Simulation summary

HSE06 gives Cd1 Hg1 Se8 Zn6 [P3m1] (in the CdHgZn₆S₈ lattice) a computed direct gap E_g,dir of 1.581 eV.